Simulation summary

At the PBE+U level, EuRu6Ga3Ge (space group P-6m2) shows a formation energy of -0.03 eV per atom.
According to vdW-DF-cx, InGaTe2 (space group C2/m, no. 12) (remark: doubtful: it includes the strain energy of another functional's geometry) has a formation energy of -0.25 eV per atom.
At the PET-OMat-S (machine-learned potential) level, CuPbAlAs2 (space group Pmmm, no. 47) shows a formation energy of 0.18 eV per atom.
At the DFT-PBE level, Fe3CoMn2 (space group P3m1) (remark: doubtful: it includes the strain energy of another functional's geometry) shows a formation energy of 0.08 eV per atom.
According to WC, CdHgSeTe (space group P3m1, no. 156) has a formation energy of -0.32 eV per atom.
According to PET-OMat-S+D3(BJ) (machine-learned potential), Cs2Cd3As2Se (space group P6/mmm, no. 191) has a formation energy of 0.19 eV per atom.
At the DFT-PBE level, YSc2AlN4 (space group I-4m2, no. 119) (remark: doubtful: it includes the strain energy of another functional's geometry) shows a formation energy of -1.48 eV per atom.
According to vdW-DF-C09, CrTaO4 (space group Pmn21) (spins ferromagnetic) (remark: doubtful: it includes the strain energy of another functional's geometry) has a formation energy of -2.54 eV per atom.
At the DFT-r2SCAN level, Mg4ZrSnO8 (space group P2/m, no. 10) shows a formation energy of -2.88 eV per atom.
According to DFT-r2SCAN, InSe (space group Pnma) (remark: doubtful: it includes the strain energy of another functional's geometry) has a formation energy of -0.51 eV per atom. In experiments on InSe (phase not stated), the formation enthalpy is -120 kJ/mol.
According to DFT-PBE, NbMoN2 (space group Imm2) (remark: doubtful: it includes the strain energy of another functional's geometry) has a formation energy of -0.77 eV per atom.
According to PET-OMat-S (machine-learned potential), Cs2PbSnBr6 (space group P4/mmm, no. 123) has a formation energy of -1.40 eV per atom.
According to MACE-MPA-0+D3(BJ) (machine-learned potential), TiSnO4 (space group P63mc) has a formation energy of -2.24 eV per atom.
At the DFT-PBE level, LuMn4Al8 (space group I4/mmm) shows a formation energy of -0.32 eV per atom.
According to DFT-PBEsol, YLuSc8Ga2N12 (space group C2/m, no. 12) has a formation energy of -1.64 eV per atom.
According to PET-OMat-S (machine-learned potential), AuCdIn8 (space group C222, no. 21) has a formation energy of -0.04 eV per atom.
At the SevenNet-0 (machine-learned potential) level, BiAl3O6 (space group R3, no. 146) shows a formation energy of -2.47 eV per atom.
According to DFT-PBEsol, ScIn2GaO6 (space group R3) (remark: doubtful: it includes the strain energy of another functional's geometry) has a formation energy of -2.17 eV per atom.
According to PBE+SOC, Ge7Sn3 (space group Imm2, no. 44) (remark: doubtful: it includes the strain energy of another functional's geometry) has a formation energy of 0.05 eV per atom.
At the DFT (LDA) level, an ultrathin sheet of MoSeTe (remark: doubtful: it includes the strain energy of another functional's geometry) shows a formation energy of -0.33 eV per atom.
At the SCAN level, RuCoSi4 (space group R-3m, no. 166) (remark: doubtful: it includes the strain energy of another functional's geometry) shows a formation energy of -0.34 eV per atom.
At the DFT (LDA) level, GaAgTe2 (space group P-42_1m, no. 113) shows a formation energy of -0.03 eV per atom. In the lab, GaAgTe2 (I-42d) shows a formation enthalpy of -119.6 kJ/mol (298 K, EMF).
According to PBE+U, Mn2SbO4 (space group P-1, no. 2) has a formation energy of -1.81 eV per atom.
At the DFT-r2SCAN level, GaAlN2 (space group Cm) shows a formation energy of -1.14 eV per atom.